DFT results

HSE predicts that In on Hf's site near the interface of amorphous HfO2 on amorphous InGa3Zn2O8 (0.4 Å into the amorphous HfO2 from interface 1, at a site bonded to 6 O) (remark: one site in one model; a metastable level; this method missed its lab check) has an E(0/-1) − E_V, with E_V of amorphous InGa3Zn2O8 of 1.32 eV, an E_C − E_t (0/-1, a-InGa3Zn2O8) of 1.54 eV, an E(0/-1) − E_V, with E_V of amorphous HfO2 of 0.76 eV and an E_C − E_t (0/-1, a-HfO2) of 4.79 eV.